DFT results

Crystal	Symmetry	System	Functional	Remark	Result
one tantalum atom on an unsupported 1H-WSe₂ monolayer with two neighbouring columns of selenium removed	-	-	rev-vdW-DF2 on r2SCAN+rVV10 geometries	not checked against measurements; leaving the opening costs more	barrier to pass through the sheet from where it lands 1.27 eV
amorphous InGaZnO4 of low density (5.24 g/cm³)	-	O atom (bonded to 2 In and 1 Zn; 2.69 Å from the defect) at interstitial H (charge -1; as H on metal; nearest metals In at 1.8 Å, Zn at 2.0 Å, Zn at 2.4 Å, Zn at 2.5 Å and In at 3.2 Å)	HSE06 on r2SCAN geometries	such values missed their lab check; a learned potential made the glass; usually not the lowest form at this charge	quadrupole coupling C_Q of ¹⁷O 5.47 MHz
clean (10-10) surface of AlN	-	reacted SiF4 (split into F3Si (on Al and N) and F (on Al)), adsorbed at a surface density of 1.08 × 10¹⁴ per cm²	r2SCAN on r2SCAN+rVV10 geometries	other products may be lower	shift of the vacuum level by the adsorbate (relative to the adsorbate-free surface) 0.71 eV
W	Im-3m	Si_W	r²SCAN	-	relaxation volume (216-site supercell) -3.5 Å³; distance from the defect atom to the nearest W atom 2.75 Å; Bader charge of the Si defect atom -0.39 e